Simulation summary

## β-Si3N4(0001) with 6.0 NH2 and 6.0 NH per nm², Hf atom (in a molecule with no bond to the surface; bonded to 3 N and 5 C) of intact adsorbed HfCp(NMe2)3, coverage 0.67 per nm²
r²SCAN+rVV10 results
shortest bond length Hf-N: 2.03 Å
longest bond length Hf-N: 2.06 Å
shortest bond length Hf-C: 2.50 Å
longest bond length Hf-C: 2.56 Å
height above the adsorbate-free surface's top heavy atom: 4.1 Å

## bare monoclinic HfO2(001), Hf atom (bonded to 3 N and 5 C, and to 2 O of the surface) of intact adsorbed HfCp(NMe2)3, coverage 0.95 per nm²
r²SCAN+rVV10 results
remark: the surface is metastable, as it has a lower form; partly dissociated, with a bond stretched by over 18%; a bond of the surface opens
shortest bond length Hf-N: 2.12 Å
longest bond length Hf-N: 2.52 Å
shortest bond length Hf-C: 2.52 Å
longest bond length Hf-C: 2.65 Å
shortest bond length Hf-O (to the surface): 2.20 Å
longest bond length Hf-O (to the surface): 2.25 Å

## AlN(10-10), with one F on each top Al and one H on each top N, Hf atom (bonded to 4 N, and to 2 F of the surface) of intact adsorbed Hf(NMe2)4, 1.08 nm⁻² coverage
r²SCAN+rVV10 results
shortest bond length Hf-N: 2.03 Å
longest bond length Hf-N: 2.27 Å
shortest bond length Hf-F (to the surface): 2.29 Å
longest bond length Hf-F (to the surface): 2.43 Å
height above the adsorbate-free surface's top heavy atom: 1.8 Å

## (101) surface of α-cristobalite SiO2 with a single-silanol density of 4.9 nm⁻², Hf atom (in C2H7Cl2HfN2; bonded to 2 N and 2 Cl, and to 2 O of the surface) of the adsorbed product of the step O-HfCl3* + Me2NNH2 → O-HfCl2(NHNMe2)* + HCl (earlier: HfCl4 binds at O-H and loses Cl as HCl), 0.61 nm⁻² coverage
r²SCAN+rVV10 results
remark: the product may have lower forms
shortest bond length Hf-N: 1.99 Å
longest bond length Hf-N: 2.29 Å
shortest bond length Hf-Cl: 2.42 Å
longest bond length Hf-Cl: 2.44 Å
shortest bond length Hf-O (to the surface): 1.95 Å
longest bond length Hf-O (to the surface): 2.40 Å